Computed values

- wurtzite Al0.67Sc0.33N with Gd on 8.33% of the cation sites, stress-free, one quasi-random Al28Sc16Gd4N48 cell, single domain: LDA (remark: not checked against measurements) piezoelectric constant e33 2.80 C m⁻², piezoelectric constant e31 -0.77 C m⁻², piezoelectric constant e15 -0.31 C m⁻², effective piezoelectric stress coefficient e31,f of a clamped film -2.86 C m⁻²
- ZrO2 (polar orthorhombic Pca2₁) doped with Al on 6.25% of the cation sublattice and charge-balanced by vacancies on 1.56% of O sites, fully relaxed, one Zr30Al2O63 special quasirandom structure (SQS), single-domain, x_1 along the long axis and x_3 along P, with P referenced to fluorite: r2SCAN+rVV10 clamped-ion elastic stiffness constant c33 437 GPa
- originally adsorbate-free NiSi(010) (space group setting Pnma, shortest cell edge b) after an uptake of 10.6 H atoms/nm², reaction H(g) → H(surface), lateral cell area of 1.13 nm²: RPBE//r2SCAN+rVV10 (remark: not checked against measurements; a rebuilt layer, which a real surface needn't reach; the starting surface has a lower form) mean energy change of the reaction on going from zero to this coverage -2.48 eV
- gaseous BF3, name: boron trifluoride: CCSD(T)//ωB97X-D3(BJ) (remark: not checked against measurements; the ion is at best metastable) EA_ad -0.64 eV, anion VDE 0.91 eV
- low-cristobalite SiO2(101) (single-silanol coverage: 4.9 nm⁻²), band of the C-C stretch of CH bonded to two C and Hf (the higher in wavenumber of 2 such; 2 modes per cell) at the reacting site before the step O-Hf(C5H5)(NMe2)2* → O-HfH(C5H5)(NMe2)* + MeN=CH2 (earlier: HfCp(NMe2)3 binds at O-H and loses NMe2 as HNMe2), lateral cell size 1.6 nm²: rev-vdW-DF2 (remark: such values missed their lab check in r2SCAN+rVV10) intensity-weighted harmonic frequency ΣI_iω_i/ΣI_i 1364 1/cm
- ZnInGaO4 in R3m, #160, P incorporated on the Ga sublattice: HSE06 r_min(P–O), charge state q = +2 1.61 angstrom, P off-site displacement, q = +2 0.03 angstrom
- polar orthorhombic (Pca21) HfO2 with Sr on 3.12% of the cation sites and compensating vacancies on 1.56% of the O sites, (001) film at -1% biaxial strain, one quasi-random Hf31SrO63 cell, single domain, axis 1 the long one and 3 along the polarization as counted from fluorite: PBEsol (remark: not checked against measurements) piezoelectric constant e33 -1.05 C m⁻², piezoelectric constant e31 -1.06 C m⁻², piezoelectric constant e32 -1.46 C m⁻², piezoelectric constant e15 -0.12 C m⁻², piezoelectric constant e24 0.66 C m⁻²
- monoclinic HfO2(-111) hydroxylated to 2.3 bridged and 2.3 terminal OH groups/nm², surface Hf atom (bonded to 6 O, and to N of the adsorbate; 1.5 Å below the adsorbate-free surface's top heavy atom) beside the adsorbed product of the step O-H* + O-Hf(C5H5)(NMe2)2* → (O)2Hf(C5H5)(NMe2)* + HNMe2 (earlier: HfCp(NMe2)3 binds at O-H and loses NMe2 as HNMe2), θ = 0.76 nm⁻²: PBEsol ΔSCF on r2SCAN+rVV10 geometries (remark: its lab check passed, but had no case like this; its calibration, in a metal, may not carry over; the product may have lower forms; less sure for a transition metal in a compound) E_B(Hf 4f7/2) (adsorbate-free surface E_vac = 0, calibrated to one experimental line) 20.91 eV
- AlSb in F-43m, #216, Si incorporated on the Sb sublattice, dopant-favourable growth limit, (Δμ_Si, Δμ_Sb) = (0, -0.48) eV with respect to the elements: r2SCAN+rVV10 with HSE06 band edges (remark: not checked against measurements) ΔE_f(q = -1) with the Fermi energy at the VBM 1.24 eV, defect formation energy at mid-gap 0.37 eV
- NaHg2 in P6/mmm, #191, at the r2SCAN equilibrium geometry: r2SCAN (remark: the lattice has imaginary phonons at 295 K in one or more functionals) ρλ along the a axis at constant λ 15.4 ×10⁻¹⁶ Ω m², ρ₀λ product along c (constant mean free path approximation) 10.5 ×10⁻¹⁶ Ω m², resistivity × mean free path (constant MFP, based on direction-averaged conductivity) 13.3 ×10⁻¹⁶ Ω m²
- Si(100)-(2×1), with one Cl on each dimer atom, C atom (in C4H8O; bonded to H, O and C, and to Si of the surface) of reacted butanal (inserted into a surface Si-Si bond), coverage 0.85 per nm²: HSE06 ΔSCF on r2SCAN+rVV10 geometries (remark: other products may be lower) E_B(C 1s) (adsorbate-free surface E_vac = 0, calibrated to one experimental line) 290.92 eV
- H interstitial in amorphous Ga-Zn-O (Ga:Zn = 1:2), 156-atom supercell, sample 3: HSE06 + transition-state theory with r2SCAN prefactors (remark: a learned potential made the glass; the activation energy is too high, to judge by measurements) log10 of the defect diffusion coefficient in cm²/s at 100 °C, with the Fermi level at the CBM and trapping at charge -1 -18.9, log10 of the defect diffusion coefficient in cm²/s at 200 °C, with the Fermi level at the CBM and trapping at charge -1 -15.0, log10 of the defect diffusion coefficient in cm²/s at 300 °C, with the Fermi level at the CBM and trapping at charge -1 -12.5, log10 of the defect diffusion coefficient in cm²/s at 400 °C, with the Fermi level at the CBM and trapping at charge -1 -10.8
- perovskite-structured CdSnO3, space group 62 (Pnma), zero applied stress, pseudo-cubic basis with c ≥ b ≥ a: r2SCAN+rVV10 lattice parameter along the a axis 3.908 angstrom, lattice parameter b 3.908 angstrom, lattice parameter c 3.942 angstrom, volume per f.u. 60.17 Å³
- NiAl in Pm-3m, #221, (210) face, unreconstructed, vicinal to (110), most stable step-edge termination (PBEsol, mid-range chemical potentials), lowest-coordinated atom 8-fold Al, excess of 0.5 Al atoms per period relative to bulk plus terraces: RPBE on rescaled PBEsol geometries (remark: not checked against measurements) surface energy γ (chemical potentials midway between the pure elements' limits) 1.65 J/m²
- the reaction CHCHCHCH* + O* → CHCHCHC* + OH* on Ru(0001): rev-vdW-DF2 carbon-hydrogen distance in the activated complex (bond being broken) 1.48 angstrom, H-O bond length in the transition state (forming bond) 1.30 angstrom, imaginary frequency of the transition state (magnitude, rigid slab) 1616 1/cm, transition-state net Bader charge of the adsorbate -1.49 e, ΔZPE‡ (forward) -0.13 eV
- hexagonal La2O3 in P-3m1, #164, N–vacancy defect pair (N_O–V_La), charge +1, spin 1/2, on the O site with 4 La at a mean 2.39 Å, about C1 symmetry, nucleus: La with 6 O at 2.34 to 2.56 Å and 1 N at 3.26 Å, 3.26 Å from the atom with the most spin: r2SCAN on HSE06 geometries Voronoi spin population of the atom 0.004 electrons